Simulation summary

We ran r²SCAN+U on CrGeSbO6 (space group No. 102) and found that its largest spin moment within a sphere is 2.42 μB and its best other order less best altermagnet is -0.9 meV per magnetic atom. We ran r2SCAN meta-GGA on Cs2TlGa3F12 (space group No. 166) and found that its energy above hull is 0.0 meV/atom, its cohesive energy is 4.15 eV/atom, its density is 5.08 g/cm³ and its formation energy with spin-orbit coupling is -2.890 eV/atom. We ran HSE06 hybrid DFT on Cs2Cd3ZnF12 (space group R-3m) and found that its theoretical band gap is 0.00 eV. When TlIn4Br5 (space group Immm) is calculated with r²SCAN+rVV10, the electrons per atom (filled shells, Tl 6s) is 2.0, the band centre from the valence band top (filled shells, Tl 6s) is -4.84 eV, the electrons per atom (filled shells, Tl 6p) is 0.8, the electrons per atom (filled shells, In 5s) is 1.9, the band centre from the valence band top (filled shells, In 5s) is -3.13 eV and the electrons per atom (filled shells, In 5p) is 0.8. When Nb2VRh (space group Ama2) is calculated with r2SCAN meta-GGA, the elastic constant (C44) is 137 GPa, the elastic constant (C55) is 73.8 GPa and the elastic constant (C66) is 74.1 GPa. When Cu2PSe4 (space group I-42m) is calculated with r2SCAN meta-GGA, the resistivity times mean free path along worst axis is 21.4 ×10⁻¹⁶ Ω m². We ran r²SCAN+rVV10 on C12H12N2O3S (space group P-1) and found that its elastic constant (C44) is 9.3 GPa, its elastic constant (C55) is 8.2 GPa, its elastic constant (C66) is 6.2 GPa, its elastic constant (C14) is -1.4 GPa, its elastic constant (C15) is -0.1 GPa and its elastic constant (C16) is 0.7 GPa. We ran r²SCAN+rVV10 on Li2C6H4O8S2·2H2O (space group No. 2) and found that its hole mass (at 5° from [10−1]) is 4.4 m_e and its hole mass (at 26° from the normal to the bc plane) is 12 m_e.